Formula & Space group & Theory & Result \\
\hline
TaCu4Al3 & P4/mmm & DFT (r2SCAN) & G_H 79.25 GPa; modulus of elasticity (Hill average) 202.8 GPa; c11 231.5 GPa; c12 114.2 GPa; c13 126.1 GPa; c33 189.6 GPa \\
ZnHgMgS₃ & Imm2, No. 44 & SevenNet-l3i5+D3(BJ) (machine-learned potential) & atomic volume 22.4 Å³/atom \\